Calculated properties

Formula  Case  Method  Remark  net Ir growth per cycle at 300 °C [atoms/nm²]
Ir(EtCp)(COD)/N2H4 thermal ALD process for Ir on Ir(100)  doses: 10 Pa for 2 s then 100 Pa for 10 s, with 5 s purges, cod: 1,5-cyclooctadiene  a mean-field microkinetic model on optB88-vdW//rev-vdW-DF2 (worse than guessing on published processes)  this model missed its lab check; the model has no sink for the precursor's carbon, so any that stays limits growth; no growth of Ir, with solid C favoured; that may be false, as this functional puts deposition too far uphill; the cycles swing, perhaps falsely, and their mean is taken  0.059